Computed values

H₂* → 2 H* on the (110) facet of CoAl, Al/Co-terminated and precovered with 3.3 N(CH₃)₂ per nm², periodic surface cell of 0.91 square nanometres / rev-vdW-DF2 (remark: this method missed its lab check on clean surfaces' barriers; the saddle is mainly another motion than the bond's breaking; the clean surface's value is doubtful) / energy of the transition state less that on the clean surface, both relative to the gas 0.01 eV
monoclinic HfO₂ (P2₁/c, no. 14), nearest-neighbor Nb_Hf–In_Hf pair, charge +1, spin 1/2, about C1 symmetry, nucleus: O with 2 Hf at 2.03 to 2.09 Å and 1 In at 2.09 Å, 2.81 Å from the atom with the most spin / DD-PBE0 on HSE06 geometries / isotropic ¹⁷O hyperfine coupling a -3.31 MHz / axial ¹⁷O hyperfine coupling b (A∥ = a + 2b) -4.23 MHz / quadrupole coupling eQVzz/h of ¹⁷O -1.97 MHz / net spin on the atom (in its Voronoi cell) 0.022 electrons
interstitial B at the Σ5 (310)[001] symmetric tilt grain boundary in CsCl-type NiAl, one B atom per 0.52 nm² of boundary, pulled along its normal at 0 K with the lateral lattice held, 112-site bicrystal 5.7 Å across at its narrowest with boundaries 13 Å apart / DFT (PBEsol) (remark: not checked against measurements; too small to tell from the scatter between runs) / change in the ideal tensile strength from the clean boundary's 3.6 %
gas-phase dissociation Hf(vinyl)(NMe2)3⁻ → Hf(vinyl)(NMe2)2⁻ + NMe2 / ωB97M-V//ωB97X-D3(BJ) (remark: not checked against measurements; the ion is at best metastable) / dissociation energy at 0 K 3.73 eV